HSE06 on r2SCAN geometries predicts that substitutionally Nb-doped MgZnO2 (Pmc21, 6.25% of Zn sites, 1.3×10²¹ cm⁻³) (ordered alloy, periodically repeated neutral dopants, lattice constants fixed at the undoped r2SCAN values, no SOC) (remark: not checked against measurements) has a band center of the minority-spin Nb d impurity band in the conduction band relative to E_VBM of 6.88 eV, a minimum energy of the minority-spin Nb d band within the conduction band, measured from the valence-band edge of 6.56 eV, a top of the minority-spin Nb d level in the conduction band above the valence band edge of 7.19 eV, a filling of the minority-spin CB level with Nb d character of 0.0 % and a Nb-projected weight of the minority-spin Nb d level within the conduction band of 60 %.